We ran DD-PBE0 on HSE06 geometries on Ge on Si's site next to Zn on Si's site in diamond cubic Si (Fd-3m) (charge -1, spin 1/2, about Cs symmetry, nucleus: Zn with 3 Si at 2.35 Å and 1 Ge at 2.55 Å, part of the defect, 2.55 Å from the atom with the most spin) (remark: sensitive to the k-mesh) and found that its ⁶⁷Zn quadrupolar coupling constant CQ is 36.1 MHz and its spin density integrated over the atom's Voronoi cell is 0.111 electrons.

We ran rev-vdW-DF2 on MoF6/RuAl(110), clean surface (coverage 1.00 per nm², reacted: split into MoF5 (on Al and Ru) and F (on Al and Ru), 1 Mo-F bond opened) (remark: the same calculation in r2SCAN+rVV10 missed its lab check; other products may be lower) and found that its reactive adsorption energy from the gas (negative if exothermic) is -3.29 eV.

We ran rev-vdW-DF2 on the reaction 2 Co(acac)2(g) + 9 Al(CH3)3(g) → Co2Al9(s) + 5/6 CH3CHCH2(g) + 21/2 C2H4(g) + 8 CO(g) + 31/2 CH4(g) (acac: acetylacetonate) (remark: this method missed its lab check, putting depositions too far uphill) and found that its reaction energy without zero-point or thermal corrections is 4.56 eV, its Gibbs free energy change at 200 °C for gaseous reactants and products each at 1 bar is -10.01 eV, its Gibbs free energy change at 300 °C for gaseous reactants and products each at 1 bar is -12.84 eV and its Gibbs free energy change at 400 °C for gaseous reactants and products each at 1 bar is -15.60 eV.

We ran ωB97M-V//r2SCAN+rVV10 on the reaction O-H* + HfCpCl3 → O-Hf(C5H5)Cl2* + HCl (HfCpCl3 = trichloro(cyclopentadienyl)hafnium) on amorphous Ta2O5 with 4.7 OH per nm² (1.27 nm² cell) (remark: r2SCAN+rVV10 missed its lab check on barriers; one patch of a glass that a learned potential made; other bonds change too; the slab has a lower form) and found that its ETS relative to the separated reactants is -1.01 eV.